Simulation summary

| crystal | symmetry | measured | functional | remark | result |
|---|---|---|---|---|---|
| Ba3Si2As4 | C2/c | - | r2SCAN and r2SCAN+rVV10 | - | electronic dielectric constant 8.65; lattice contribution to the static dielectric constant 9.41; refractive index n 2.94; birefringence Δn 0.149; reflectance in the transparent region below the gap 0.243; electronic polarizability αe 46.6 Å³ per formula unit |
| ZnSnF6 | R-3 | - | HSE06 | - | electronic dielectric constant 2.17; refractive index n 1.47; birefringence Δn 0.011; reflectance in the transparent region below the gap 0.036; electronic polarizability αe 7.10 Å³ per formula unit |
| AgAsF6 | P-31c | - | r²SCAN | - | electronic dielectric constant 2.22; lattice contribution to the static dielectric constant 2.60; refractive index n 1.49; birefringence Δn 0.022; reflectance in the transparent region below the gap 0.039; electronic polarizability αe 7.76 Å³ per formula unit |
| Mg2Se3O8 | C2/c | - | HSE06 | - | electronic dielectric constant 3.01; refractive index n 1.73; birefringence Δn 0.265; reflectance in the transparent region below the gap 0.072; electronic polarizability αe 18.0 Å³ per formula unit |
| Cr3B7O13Cl | F-43c | - | HSE06 | - | electronic dielectric constant 3.21; refractive index n 1.79; birefringence Δn 0.000; reflectance in the transparent region below the gap 0.080; electronic polarizability αe 22.5 Å³ per formula unit |
| K3(CO3)F | R-3c | - | r²SCAN | - | electronic dielectric constant 2.20; lattice contribution to the static dielectric constant 4.00; refractive index n 1.48; birefringence Δn 0.087; reflectance in the transparent region below the gap 0.038; electronic polarizability αe 8.74 Å³ per formula unit |
| Ba2Y2O5 | C2/m | - | HSE06 | - | electronic dielectric constant 3.69; refractive index n 1.92; birefringence Δn 0.020; reflectance in the transparent region below the gap 0.100; electronic polarizability αe 17.7 Å³ per formula unit |
| BaLaCuTeS2 | Cmcm | - | r2SCAN and r2SCAN+rVV10 | - | electronic dielectric constant 6.08; lattice contribution to the static dielectric constant 7.13; refractive index n 2.47; birefringence Δn 0.249; reflectance in the transparent region below the gap 0.179; electronic polarizability αe 26.3 Å³ per formula unit |
| Cs2I3O8(IO3) | P63 | - | HSE06 | - | electronic dielectric constant 3.43; refractive index n 1.85; birefringence Δn 0.119; reflectance in the transparent region below the gap 0.089; electronic polarizability αe 34.3 Å³ per formula unit |
| AgNbO(SeO3)2 | Cmcm | - | r2SCAN and r2SCAN+rVV10 | has imaginary modes | electronic dielectric constant 4.70; refractive index n 2.17; birefringence Δn 0.322; reflectance in the transparent region below the gap 0.136; electronic polarizability αe 19.9 Å³ per formula unit; frequency of the highest polar LO mode 880 cm⁻¹ |
| maricite NaFePO4 | - | refractive index = 1.695 (maricite, at 589 nm) | HSE06 | - | electronic dielectric constant 2.86; refractive index n 1.69; birefringence Δn 0.023; reflectance in the transparent region below the gap 0.066; electronic polarizability αe 7.10 Å³ per formula unit |
| AlSiP | P3m1 | - | HSE06 | - | electronic dielectric constant 8.66; refractive index n 2.94; birefringence Δn 0.009; reflectance in the transparent region below the gap 0.243; electronic polarizability αe 10.6 Å³ per formula unit |
| LaRhS3 | Pnma | - | r²SCAN | - | electronic dielectric constant 12.6; lattice contribution to the static dielectric constant 10.3; refractive index n 3.55; birefringence Δn 0.653; reflectance in the transparent region below the gap 0.314; electronic polarizability αe 18.6 Å³ per formula unit |
| C4H4CuN3O3 | Pnma | - | r2SCAN and r2SCAN+rVV10 | - | electronic dielectric constant 4.17; lattice contribution to the static dielectric constant 1.78; refractive index n 2.04; birefringence Δn 0.864; reflectance in the transparent region below the gap 0.117; electronic polarizability αe 18.4 Å³ per formula unit |
| AgPtTeO6 | C2/c | - | HSE06 | - | electronic dielectric constant 6.88; refractive index n 2.62; birefringence Δn 0.538; reflectance in the transparent region below the gap 0.201; electronic polarizability αe 17.9 Å³ per formula unit |
| Ba2SnSe2S2 | P21/m | - | r2SCAN and r2SCAN+rVV10 | - | electronic dielectric constant 5.08; lattice contribution to the static dielectric constant 10.1; refractive index n 2.25; birefringence Δn 0.057; reflectance in the transparent region below the gap 0.149; electronic polarizability αe 29.5 Å³ per formula unit |
| MnTa2O6 | Pbcn | size of the birefringence = 0.15 (manganotantalite, single crystal, at 589 nm) | HSE06 | - | electronic dielectric constant 4.39; refractive index n 2.09; birefringence Δn 0.071; reflectance in the transparent region below the gap 0.125; electronic polarizability αe 13.5 Å³ per formula unit |
| AgBO2 | Cc | - | HSE06 | - | electronic dielectric constant 3.06; refractive index n 1.75; birefringence Δn 0.133; reflectance in the transparent region below the gap 0.074; electronic polarizability αe 5.55 Å³ per formula unit |
| α-PbF2 | Pnma | refractive index = 1.847 (at 589 nm, cation coordination 9, mean if anisotropic); PbF2 (fluorite, Fm-3m): electronic permittivity = 2.9 (approximate value) | HSE06 | - | electronic dielectric constant 3.28; refractive index n 1.81; birefringence Δn 0.031; reflectance in the transparent region below the gap 0.083; electronic polarizability αe 4.94 Å³ per formula unit |
| K2ZnH4 | Pnma | - | HSE06 | - | electronic dielectric constant 2.85; refractive index n 1.69; birefringence Δn 0.006; reflectance in the transparent region below the gap 0.066; electronic polarizability αe 10.3 Å³ per formula unit |
| Cs2CuBr4 | Pnma | - | HSE06 | - | electronic dielectric constant 3.21; refractive index n 1.79; birefringence Δn 0.102; reflectance in the transparent region below the gap 0.081; electronic polarizability αe 25.6 Å³ per formula unit |
| Er2Co(SO4)2(TeO3)2 | P-1 | - | HSE06 | - | electronic dielectric constant 3.19; refractive index n 1.79; birefringence Δn 0.100; reflectance in the transparent region below the gap 0.080; electronic polarizability αe 28.3 Å³ per formula unit |
| HfTa(PO4)3 | R3c | - | HSE06 | - | electronic dielectric constant 2.79; refractive index n 1.67; birefringence Δn 0.025; reflectance in the transparent region below the gap 0.063; electronic polarizability αe 22.3 Å³ per formula unit |
| rhombohedral KNbO3 | - | KNbO3 (Amm2): electronic permittivity = 4.69, refractive index = 2.3; KNbO3 (orthorhombic, Amm2): size of the birefringence = 0.1323 (single crystal, at 1064 nm) | HSE06 | - | electronic dielectric constant 4.53; refractive index n 2.13; birefringence Δn 0.093; reflectance in the transparent region below the gap 0.130; electronic polarizability αe 8.39 Å³ per formula unit |